DFT results

1. Sn segregated to the (21-31) twin boundary of hcp Ru, 1 solute atom per 0.93 nm²: GGA-PBEsol (remark: the same calculation in r2SCAN missed its lab check) solute segregation energy to the lowest-energy site from a substitutional site in bulk Ru (negative if bound) -1.24 eV